Computed values

Formula & Method & Remark & Thermodynamic energy threshold E_thr at 0 K [eV] \\
\hline
the gas-phase dissociative ionization e⁻ + RuBr2 → RuBr⁺ + Br + 2 e⁻ & PBE0-D3(BJ)//ωB97X-D3(BJ) & not checked against measurements & 11.44 \\
dissociative electron attachment to gas-phase Zr(SiH₃)₄ forming SiH₃⁻ and Zr(SiH₃)₃ & PBE0-D3(BJ)//ωB97X-D3(BJ) & not checked against measurements & 0.96 \\
gas-phase dissociative ionization e⁻ + AsMe2(iPr) → AsMe(iPr) + CH3⁺ + 2 e⁻ & PBE0-D3(BJ)//ωB97X-D3(BJ) & not checked against measurements & 12.71 \\
gas-phase dissociative ionization e⁻ + ZnMeI → ZnI⁺ + CH3 + 2 e⁻ & CCSD(T)//ωB97X-D3(BJ) & not checked against measurements & 11.40 \\
gas-phase ion-pair formation e⁻ + SiBr(OMe)3 → Si(OMe)3⁺ + Br⁻ + e⁻ & PBE0-D3(BJ)//ωB97X-D3(BJ) & not checked against measurements & 7.25 \\
gas-phase ion-pair formation e⁻ + MoMe(CO) → Mo(CO)⁺ + CH3⁻ + e⁻ & ωB97M-V//ωB97X-D3(BJ) & not checked against measurements & 8.79 \\
gas-phase ion-pair formation e⁻ + Zr(NH2)3(NMe2) → Zr(NH2)2(NMe2)⁺ + NH2⁻ + e⁻ & r2SCAN-D4//ωB97X-D3(BJ) & not checked against measurements & 8.99 \\
the gas-phase dissociative ionization e⁻ + SnH(CF3) → SnH⁺ + CF3 + 2 e⁻ & r2SCAN-D4//ωB97X-D3(BJ) & not checked against measurements & 9.63 \\
the gas-phase dissociative electron attachment e⁻ + Hf(MeCp)(NMe2)3 → Hf(NMe2)3 + MeCp⁻ & B2GP-PLYP-D3(BJ)//ωB97X-D3(BJ) & not checked against measurements & 2.83 \\
gas-phase dissociative electron attachment e⁻ + AlMe(CF3) → Al(CF3)⁻ + CH3 & B2GP-PLYP-D3(BJ)//ωB97X-D3(BJ) & not checked against measurements & 1.20 \\
dissociative electron capture by gaseous Zr(SiH₃)Cl₃ to give Zr(SiH₃)Cl₂ + Cl⁻ & ωB97M-V//ωB97X-D3(BJ) & not checked against measurements & 1.52 \\
IrCl₃⁻ formation from gaseous IrCl₃(NH₂) by electron-induced dipolar dissociation with loss of NH₂⁺ & B2GP-PLYP-D3(BJ)//ωB97X-D3(BJ) & not checked against measurements; spin-contaminated; a ground state's spin is unsure & 10.24 \\